Simulation summary

At the LAK ΔSCF on r²SCAN geometries level, an O atom (neighbours Zn at 2.01 Å (which has 4 O), In at 2.12 Å (5 O), In at 2.15 Å (5 O), Ga at 2.19 Å (4 O); 3.83 Å from the defect) at an O vacancy holding one H (charge -1; as H on metal; the missing O was bonded to 2 In and 1 Zn; nearest metals In at 1.8 Å, In at 1.9 Å, Zn at 2.2 Å, Ga at 2.8 Å and Ga at 3.0 Å) in amorphous InGaZnO4 (a-InGaZnO4) (remark: not checked against measurements; a learned potential made the glass; the structure isn't a minimum in HSE06; it may ionize in a larger cell; metals trap two of the electrons, and in HSE06 such forms are almost never as stable as charge +1; without the cell's charged background, about 0.2 eV higher per unit of positive charge) shows a core-level O 1s binding-energy shift (relative to its element's mean in the defect-free film) of -0.26 eV.
According to HSE06 on r²SCAN geometries, a Zn atom (bonded to 4 O at 1.91 to 2.03 Å) in amorphous InZnO_x (In/Zn = 1/1) (no defects, quench #5) (remark: such values missed their lab check; a learned potential made the glass) has a quadrupole coupling C_Q of ⁶⁷Zn of 16.1 MHz.
According to rev-vdW-DF2, the band of the O-H stretch of weakly hydrogen-bonded OH bonded to two Al and Hf (2 modes per cell) at the reacting site before the step O-H* + (O)2HfCl2* → (O)3HfCl* + HCl (earlier: HfCl4 binds at O-H and loses Cl as HCl, then the grafted group loses Cl as HCl to another O-H) on (0001)-oriented α-Al2O3 with a hydroxylated surface (15.3 bridging OH sites/nm²) (cell covering 1.4 square nanometres) has a mean length of the stretching bonds of 0.981 Å.
According to HSE06 on r²SCAN geometries, an O atom (bonded to 3 In and 1 Zn at 1.97 to 2.22 Å) in amorphous In-Zn oxide (In:Zn = 5:1) (defect-free, quenched sample 7) (remark: such values missed their lab check; a learned potential made the glass) has a quadrupole coupling C_Q of ¹⁷O of -1.76 MHz.
At the r²SCAN+rVV10 level, an N atom (bonded to 2 C and Si) of intact adsorbed SiH2(NEt2)2 on dried a-SiO2 with strained, exposed Si atoms and 1.4 free OH groups per nm² (coverage 0.69 × 10¹⁴ cm⁻²) (remark: one small patch, and a learned potential made the glass; the surface is metastable, as it has a lower form; at best metastable, as a reacted form is lower) shows a bond length N-C of 1.47 Å, a bond length N-Si of 1.70 Å and a height above the adsorbate-free surface's top heavy atom of 1.4 Å.
At the r²SCAN+rVV10//rev-vdW-DF2 level, MoO2Br2(ads) → MoOBr2(ads) + O(ads) on Mo3Si(110) (Si termination, I precoverage 5.9 nm⁻²) (1.35 nm² of surface per periodic cell) (remark: the same calculation in rev-vdW-DF2 missed its lab check on clean surfaces' barriers; the layer rearranges into a higher form than its reference, and a lower one may exist) shows an activation barrier from the adsorbed reactant of 0.42 eV, an energy of the transition state relative to the gas-phase reactant of -0.48 eV and an energy of the transition state less that on the clean surface, both relative to the gas of 2.32 eV.
At the HSE06 on r²SCAN geometries level, F-43m GaSb with [Zn_Ga] = 1.1×10²¹ cm⁻³ (6.25% of Ga sites) (ordered neutral dopants, r2SCAN+rVV10 lattice parameters of the pristine host, spin-orbit coupling neglected) (remark: not checked against measurements) shows a shift of the valence band edge on doping (aligned at the host's cores) of 0.120 eV, a spectral weight kept by the valence band edge of 99 %, a share of the valence band edge on Zn of 1.7 %, a shift of the conduction band edge on doping (aligned at the host's cores) of 0.115 eV, a spectral weight kept by the conduction band edge of 95 % and a share of the conduction band edge on Zn of 1.4 %.
At the r²SCAN level, nitrogen on the oxygen site near the interface of SiO2 on polar-face GaN (Ga-face (0001) GaN/a-SiO2 interface 1, site 0.7 Å into the SiO2, bonded to 2 Ga + 1 Si) (remark: one site in one model; the same calculation in HSE06 missed its lab check) shows a transition level above valence band of GaN (+1/0) of 0.10 eV and a transition level above valence band of GaN (0/-1) of 1.42 eV.
At the HSE level, silver on the titanium site in tetragonal SrTiO3 (spin-polarized, total moment 1 μB at charge state 0 and 2 μB at charge state -1) (remark: one charge is never the lowest (negative U); depends on the cell's size; may include a distortion of the host itself; such energies were too low in their lab check) shows a vertical emission energy if radiative (electron capture at charge 0) of 1.27 eV and a vertical photoionization energy (hole release from charge 0) of 2.08 eV.
According to r²SCAN with half a core hole, an O atom (neighbours Ga at 1.83 Å (which has 4 O), Ga at 1.90 Å (4 O), Ga at 1.93 Å (5 O)) in amorphous GaZnO_x (Ga/Zn = 1/1) (quenched sample no. 7, free of defects, convolved with a 1 eV broadening function, energies calibrated on the observed peak of ZnO) (remark: such values missed their lab check; a learned potential made the glass) has an onset of the O K-edge absorption (where the cross-section reaches 0.25 Mb) of 533.11 eV, a centroid of the O K-edge absorption (over 528 to 548 eV) of 539.19 eV, a peak energy of the O K-edge absorption (1st of 2 peaks) of 536.5 eV and a peak energy of the O K-edge absorption (2nd of 2 peaks) of 542.4 eV.
According to HSE06 on r²SCAN geometries, an O atom (bonded to 2 In and 2 Ga; 3.03 Å from the defect) at an O vacancy (charge +2; the missing O was bonded to 3 Ga; nearest metals Ga at 2.2 Å, Ga at 2.2 Å, Ga at 2.8 Å, Ga at 2.9 Å and Ga at 3.5 Å) in amorphous In-Ga oxide (In:Ga = 1:1) (remark: such values missed their lab check; a learned potential made the glass) has a quadrupole coupling C_Q of ¹⁷O of 3.37 MHz.
At the rev-vdW-DF2 level, 2L GaSe in the parallel AbbA BccB structure (under -4% biaxial strain, stacking listed bottom to top, anions in uppercase) (remark: not checked against measurements) shows a valence band maximum relative to the vacuum above of -5.895 eV and a conduction band minimum relative to the vacuum above of -3.874 eV.
According to ωB97M-V/C-PCM//B3LYP-D4, the aqueous cleavage of the Si-O bond of SiF3-OSi(OH)3 (a cluster model of SiO2) by water (helped by HF) (3 further explicit waters, etchant at 1 mol/L, associative path) (remark: this method missed its lab check; another of the molecules may react from a side branch more easily) has a Gibbs energy barrier at 25 °C (largest rise from the reactants or any minimum reached first) of 54.8 kJ/mol.
At the HSE level, Cu on Zn's site next to Na on Zn's site in wurtzite ZnO [P63mc] (charge 0, spin 1, about Cs symmetry, nucleus: Zn with 4 O at 1.95 to 2.03 Å, 3.22 Å from the atom with the most spin, mean of 2 alike) (remark: the isotropic part lacks core polarization) shows an isotropic ⁶⁷Zn hyperfine coupling a of -2.96 MHz and an axial ⁶⁷Zn hyperfine coupling b (A∥ = a + 2b) of 0.39 MHz.
According to transition-state theory on HSE06//r²SCAN+rVV10 with r²SCAN+rVV10's prefactor, a single Pd atom adsorbed on monolayer MoTe2 (remark: the same calculation in r2SCAN+rVV10 missed its lab check on barriers) has a rate per path of hopping in the easiest direction (25 °C) of 1e+06 s⁻¹, a rate per path of hopping in the easiest direction (100 °C) of 2.2e+07 s⁻¹, a rate per path of hopping in the easiest direction (250 °C) of 7.6e+08 s⁻¹ and a rate per path of hopping in the easiest direction (400 °C) of 5.4e+09 s⁻¹.
At the ωB97M-V/SMD//B3LYP-D4 level, the aqueous cleavage of the Al-O bond of Al(OH)2(H2O)-OSi(OH)3 (a cluster model of a silicate of Al) by H3PO4 (3 further explicit waters, etchant at 1 mol/L, a path on which the metal first binds the new group) (remark: this method missed its lab check; the change with temperature is unreliable; the metal has fewer neighbors than in many solids, so may react far more easily than its film; the metal may hold too few waters; ωB97M-V's barriers on metals are below measured ones; forms with a further bridge, which can be much lower, were left out) shows a log10 of the Eyring rate per bond in s⁻¹ (80 °C, 1 mol/L of etchant) of 6.1.
According to r²SCAN+rVV10//rev-vdW-DF2, the reaction Rh(CH2CHCHCH2)(Cp)* → Rh(Cp)* + CH2CHCHCH2* on Rh(111) precovered with 10.2 O per nm² (1.57 nm² of surface per periodic cell) (remark: the same calculation in rev-vdW-DF2 missed its lab check on clean surfaces' barriers; any barrier to entering the layer is left out; DFT didn't follow the whole path; the slab's lower magnetic state isn't used) has an energy of the transition state relative to the gas-phase reactant of -0.74 eV.
According to optB88-vdW//rev-vdW-DF2, dissociation of adsorbed CH3NC(CH3)N into CH3NC(CH2)N* and H* on Al-terminated NiAl(100) (remark: the same calculation in rev-vdW-DF2 missed its lab check) has an activation barrier from the adsorbed reactant of 1.09 eV.
According to ωB97M-V//ωB97X-D3(BJ), the gas-phase dissociative electron attachment e⁻ + ScPhCl2 → ScCl2⁻ + Ph (remark: not checked against measurements) has a thermochemical threshold energy at 0 K of 1.86 eV.
At the PBEsol ΔSCF on HSE06 geometries level, an O atom (bonded to 2 Al at 1.70 to 1.77 Å with an angle of 133°; 2.2 Å from the defect's centre; 2.2 Å into the amorphous Al2O3 from the interface) at an O vacancy (charge 0; 0.4 Å into the amorphous Al2O3 from the interface) in a stack of amorphous Al2O3 on amorphous InGaZnO4 (remark: atoms' shifts narrowly missed their lab check; one small model of the interface; includes a wider rearrangement of the stack) shows a final-state (screening) part of the O 1s shift (relative to the mean line inside the amorphous Al2O3 without the defect) of -0.48 eV.
At the HSE level, a nitrogen–gallium defect pair (N_Ge–Ga_Ge) in diamond-cubic Ge (at the measured lattice, charge -1, spin 1/2, about C3v symmetry, nucleus: Ge with 4 Ge at 2.45 to 2.47 Å, 6.36 Å from the atom with the most spin, mean of 6 alike) (remark: the cell is far too small for this state; sensitive to the k-mesh; the isotropic part lacks core polarization) shows an isotropic ⁷³Ge hyperfine coupling a of -16.7 MHz and an axial ⁷³Ge hyperfine coupling b (A∥ = a + 2b) of -0.41 MHz.
According to rev-vdW-DF2, atomic N coadsorbed with 2.0 preadsorbed CH2CHCHCH2 per nm² on Ru(0001) (1.02 nm² of surface per periodic cell) (remark: this method missed its lab check on clean surfaces) has a formation energy (against NH3(g) and H2(g)) of -0.35 eV and a change in adsorption energy from the clean surface (positive if weaker) of 0.02 eV.
According to PBEsol on HSE06 geometries, a zirconium–scandium defect pair (Zr_Al–Sc_Al) in w-AlN (charge -1, spin 1, about Cs symmetry, nucleus: Al with 4 N at 1.83 to 1.90 Å, 3.24 Å from the atom with the most spin, mean of 2 alike) (remark: the isotropic part lacks core polarization) has an isotropic ²⁷Al hyperfine coupling a of 12.0 MHz and an axial ²⁷Al hyperfine coupling b (A∥ = a + 2b) of 0.69 MHz.
At the r²SCAN+rVV10//rev-vdW-DF2 level, the bond-breaking step MoOF4* → MoF4* + oxygen adatom on molybdenum (110) with a preadsorbed CO density of 10.7 nm⁻² (1.12 nm² of surface per periodic cell) (remark: the same calculation in rev-vdW-DF2 missed its lab check on clean surfaces' barriers; the barrier may be far too high, as the path may not begin at the reactant's lowest pose; the saddle has no imaginary mode on a rigid slab; it binds differently on the clean surface) shows an energy of the transition state less that on the clean surface, both relative to the gas of 3.27 eV.
According to r²SCAN, Tl-doped 4H-SiC (P6₃mc, 3.0×10²¹ cm⁻³, 6.25% of C sites substituted) (neutral dopant in a periodic supercell, hexagonal site with 4 Si neighbors, undoped r2SCAN lattice parameters, 3m site symmetry, without SOC) (remark: not checked against measurements; the structure may be peculiar to so small a cell; another form is close in energy, and other methods may prefer it) has a calculated mean energy of the lowest impurity band in the gap (above the valence band edge) of 0.31 eV, a calculated bottom of the lowest impurity band in the gap (above the valence band edge) of -0.13 eV, a calculated top of the lowest impurity band in the gap (above the valence band edge) of 0.62 eV, a filling of the lowest impurity band in the gap of 100 %, a share on Tl of the lowest impurity band in the gap of 16 % and a share on Tl's neighbors of the lowest impurity band in the gap of 30 %.
At the PBEsol on r²SCAN geometries level, a recoiling S atom in MoS2 (2H polytype (3 Mo neighbours), 150-atom box at 0 K on the r2SCAN+rVV10 lattice, knock-on aimed ~3° off one bond, into its partner, 3° from head-on at a bonded neighbour, 47° from the c axis, clearing the Mo atom 2.4 Å ahead by 0.1 Å, single 24.8 eV knock-on run) (remark: not checked against measurements) shows an energy stored in the relaxed damage of 5.59 eV.
At the r²SCAN+rVV10 level, an isolated slab with 8 metal-atom layers built from bulk ferroelectric Pca21 HfO2 in the (101) orientation (P_s along c, 2 × (F⁻ adsorbed on the + face, F replacing O on the − face) per cell of area 36 Å²) (remark: not checked against measurements; it may have no barrier to the lower form; only metastable; the k-mesh can miss a band edge) shows an electron affinity (from the bulk band edge, polarization's positive face) of 2.99 eV and an electron affinity (from the bulk band edge, polarization's negative face) of 2.47 eV.
At the HSE06 on r²SCAN+rVV10 geometries level, tetragonal (P42/nmc) HfO2 with Ba on 6.25% of the cation sites and Ta on 12.5% of the cation sites (stress-free, one quasi-random Hf26Ta4Ba2O64 cell) (remark: the same calculation in r2SCAN+rVV10 missed its lab check; the tetragonal cell is distorted, and is tetragonal only on average) shows an energy relative to the polar Pca21 phase of 11.3 meV per formula unit.
According to dielectric-dependent r²SCAN hybrid on r²SCAN geometries, interstitial H at the In core of the Lomer edge dislocation in InP [F-43m] (Burgers vector 1/2⟨110⟩, line along ⟨110⟩, glide plane (001), core structure: 5/7 ring, one defect per 16.7 Å of line) (remark: the same calculation in r2SCAN missed its lab check in Si; includes the potential of a charged line, which depends on the cell; the crystal between the cell's cores is strongly sheared) has a binding energy to the dislocation (positive if they attract, charge +1) of 1.22 eV.
According to HSE06 on r²SCAN geometries, F-43m BAs with [C_B] = 1.1×10²¹ cm⁻³ (3.12% of B sites) (periodically doped with neutral impurities, r2SCAN cell parameters from before doping, excluding SOC) (remark: not checked against measurements) has a shift of the valence band edge on doping (aligned at the host's cores) of -0.063 eV, a spectral weight kept by the valence band edge of 99 %, a share of the valence band edge on C of 1.5 %, a shift of the conduction band edge on doping (aligned at the host's cores) of -0.132 eV, a spectral weight kept by the conduction band edge of 92 % and a share of the conduction band edge on C of 6.0 %.
According to rev-vdW-DF2, the reaction Sc(Me-amd)Cp2* → ScCp2* + Me-amd* on Al/Sc-terminated Al3Sc(111) precovered with 10.3 Sc per nm² (2.03 nm² cell, Me-amd: N,N'-dimethylacetamidinate) (remark: the barrier may be far too high, as the path may not begin at the reactant's lowest pose) has a Sc-N distance in the transition state (breaking bond) of 3.03 Å, a magnitude of the transition state's imaginary frequency (rigid slab) of 104 cm-1 and a zero-point correction to the forward barrier of -0.08 eV.
According to r²SCAN, an O atom (bonded to 1 In and 3 Zn; 3.11 Å from the defect) at interstitial H (charge +1; as a hydroxyl; nearest metals Zn at 2.4 Å, Zn at 2.4 Å, Zn at 2.6 Å, Zn at 2.6 Å and In at 2.6 Å) in amorphous In-Zn oxide (In:Zn = 1:3) (remark: not checked against measurements; a learned potential made the glass; without the cell's charged background, about 0.2 eV higher per unit of positive charge; with the core hole its sign may differ) has an initial-state O 1s binding-energy shift (relative to its element's mean in the defect-free film) of 0.16 eV and an initial-state O 1s binding-energy shift (relative to the same atom without the defect) of -0.03 eV.